DFT results

## Ni/Cu(100) (single adatom)
transition-state theory on PBEsol with r²SCAN+rVV10's prefactor results
remark: the same calculation in r2SCAN+rVV10 missed its lab check on barriers
rate constant k_hop(25 °C) per path, easiest direction: 0.0095 s⁻¹
rate constant k_hop(100 °C) per path, easiest direction: 8.1 s⁻¹
rate constant k_hop(250 °C) per path, easiest direction: 18000 s⁻¹
rate constant k_hop(400 °C) per path, easiest direction: 1.3e+06 s⁻¹